DFT results

amorphous InGaZnO4 with 6.9 OH per nm² | r²SCAN+rVV10 (remark: one small patch, and a learned potential made the glass; the surface is metastable, as it has a lower form; a thin slab's edges, which may be those of its other face) | absolute VBM position (vacuum level = 0) -5.87 eV | conduction band edge energy on the absolute vacuum scale -3.97 eV
interstitial hydrogen in amorphous indium gallium oxide (In:Ga = 1:1), structure 2, 180 atoms per cell | HSE06 + transition-state theory with r²SCAN prefactors (remark: a learned potential made the glass; the activation energy is too high, to judge by measurements; the highest saddle's energy is only estimated) | log₁₀(D / cm² s⁻¹) in charge state +1 at 100 °C -18.7 | log₁₀(D / cm² s⁻¹) in charge state +1 at 200 °C -15.0 | log₁₀(D / cm² s⁻¹) in charge state +1 at 300 °C -12.5 | log₁₀(D / cm² s⁻¹) in charge state +1 at 400 °C -10.9
clean (101̄0) surface of AlN, Ga atom (bonded to 3 C, and to N of the surface) of intact adsorbed GaMe3, coverage = 1.08/nm2 | PBEsol ΔSCF on r²SCAN+rVV10 geometries (remark: not checked against measurements; partly dissociated, with a bond stretched by over 18%; at best metastable, as a reacted form is lower) | ΔBE(Ga 2p3/2) relative to Ga bonded to 3 C in GaMe3(g) -1.31 eV
CH₂CHCH(CH₂)O* on Mo(110) | optB88-vdW//rev-vdW-DF2 (remark: the same calculation in rev-vdW-DF2 missed its lab check) | formation energy relative to CH₄(g), H₂O(g) and H₂(g) 1.99 eV
gas-phase dissociation TaCl3(OiPr) → TaCl3 + OiPr | PBE0-D3(BJ)//ωB97X-D3(BJ) (remark: not checked against measurements; a ground state's spin is unsure) | bond dissociation energy D_0 4.58 eV
atomic Co adsorbed on Co/Si-terminated CoSi(100) precovered with 15.4 Si per nm², 1.17 nm² cell | rev-vdW-DF2 (remark: this method missed its lab check on clean surfaces; the surface itself rearranges; the layer rearranges into a higher form than its reference, and a lower one may exist) | formation energy relative to Co(s) -1.20 eV | coverage-induced change in adsorption energy from the clean surface (positive if weaker) -2.32 eV
the reaction 2 TaBr5(g) + 11 Al(CH3)3(g) → Ta2Al(s) + 10 Al(CH3)2Br(g) + 13 CH3(g) | ωB97M-V with measured sublimation enthalpies and rev-vdW-DF2's formation energy of the solid (remark: this method missed its lab check) | heat of reaction at 298 K (ΔH) 16.10 eV
hydrogen-covered silicon (001)-2×1 surface containing nonrebonded SB steps, reaction PH3(g) + H* → PH2* + H2(g) (exchange with a surface group; the two bonds swap partners) at a surface Si atom at a step's edge, 4.73 nm² slab cell | rev-vdW-DF2//r²SCAN+rVV10 (remark: not checked against measurements) | energy of adsorption before reaction, with negative values for bound states -0.22 eV | E(separated products) − E(separated reactants) -0.12 eV | energy of reaction from isolated reactants to adsorbed products, before any product desorbs -0.15 eV | E_des of the gaseous product 0.03 eV
gas-phase dissociative ionization e⁻ + AlMeEt → AlMe + C2H5⁺ + 2 e⁻ | PBE0-D3(BJ)//ωB97X-D3(BJ) (remark: not checked against measurements) | 0 K thermochemical threshold energy 9.88 eV
TiSi₂ [Fddd], In_Ti center, axes labelled so that c > b > a | RPBE (remark: not checked against measurements) | defect formation energy relative to the lowest-energy In site at the Ti-rich limit where a native defect becomes spontaneous 3.10 eV | defect formation energy relative to the lowest-energy In site at the Si-rich limit where a native defect becomes spontaneous 0.00 eV | formation energy relative to the most stable In site, at the midpoint of the chemical potential range 0.58 eV
gas-phase dissociative ionization e⁻ + HfCl(OEt) → Hf(OEt) + Cl⁺ + 2 e⁻ | ωB97M-V//ωB97X-D3(BJ) (remark: not checked against measurements; the spin-orbit correction may lower a closed shell slightly too much) | 0 K thermochemical threshold energy 18.24 eV
baddeleyite-type HfO₂, C_O–Mg_Hf pair, charge +2, at a 3-fold site of O, C1 symmetry, local vibrational mode: the 2nd highest of 3, mainly a stretch of O-C | r²SCAN (remark: its lab check passed, but had no case like this) | harmonic wavenumber ν̃ 1113 cm-1 | harmonic wavenumber ν̃ with the defect's carbon-12 atom replaced by carbon-13 1087 cm-1 | harmonic LVM frequency with one ¹⁶O located 1.33 Å from the defect C replaced by ¹⁸O 1093 cm-1
gaseous WPhCl5, name: pentachloro(phenyl)tungsten | binary-encounter-Bethe (BEB) theory on Hartree-Fock orbitals with an ωB97M-V threshold (remark: not checked against measurements; Hartree-Fock's electronic state may differ from DFT's) | total cross section for ionization by electron impact at 70 eV 30.8 Å² | total cross section for ionization by electron impact at 100 eV 29.9 Å² | total cross section for ionization by electron impact at 200 eV 23.5 Å² | total cross section for ionization by electron impact at 500 eV 13.7 Å² | total cross section for ionization by electron impact at 1000 eV 8.29 Å²
anatase TiO₂ with 2 N_O + 1 O vacancy per 8 f.u., lowest-energy config. found, stress = 0, SG C2/m, ideal anatase axes, a ≤ b | PBEsol on r²SCAN+rVV10 geometries (remark: this method missed its lab check) | optical dielectric constant along the a axis 6.34 | clamped-ion permittivity along the b axis 6.40 | ε_∞ (E ∥ c) 6.35
N₂ on clean monoclinic ZrO₂(1̄11), molecularly adsorbed at 0.75 per nm² | RPBE-D3//r²SCAN+rVV10 | ΔE_ads (negative means binding) -0.22 eV
isolated neutral Ti–Cd atom pair, lowest-lying state found, rV(r)/(Z_1Z_2) in atomic units | scalar-relativistic r²SCAN (remark: not checked against measurements) | Coulomb screening factor for atoms 0.7 Å apart 0.0264 | Coulomb screening factor for atoms 0.8 Å apart 0.0180 | Coulomb screening factor for atoms 0.9 Å apart 0.0126